compound & system & method & remark & energy change on reactive adsorption of the gas-phase molecule (negative if exothermic) [eV] \\
\hline
EtOH adsorbed on bare 4H-SiC(11-20) & coverage 0.93 per nm², reacted: split into C2H5O (on Si) and H (on C), 1 O-H bond opened & RPBE-D3//r2SCAN+rVV10 & the same calculation in r2SCAN+rVV10 missed its lab check; other products may be lower & -3.14 \\
BCl3 adsorbed on fluorinated α-Al2O3(0001) with 5.1 terminal F and 5.1 bridging F per nm² & coverage 0.73 per nm², reacted: split into BCl2 (on F) and Cl (on Al), 1 B-Cl bond opened & rev-vdW-DF2//r2SCAN+rVV10 & not checked against measurements; other products may be lower & -0.71 \\
HNMe2 adsorbed on GaAs(110), with one OH on each top Ga and one H on each top As & coverage 0.74 per nm², reacted: C2H8N (with H from the surface, unbound) & ωB97M-V//r2SCAN+rVV10 & not checked against measurements; the surface is metastable, as it has a lower form; other products may be lower & -1.59 \\
ZnEt2 adsorbed on Ge(111), with one Cl on each top Ge atom & coverage 0.80 per nm², reacted: split into ZnC2H5Cl (with Cl from the surface, unbound) and C2H5 (on Ge), 1 Zn-C bond opened & rev-vdW-DF2//r2SCAN+rVV10 & not checked against measurements; other products may be lower & -1.42 \\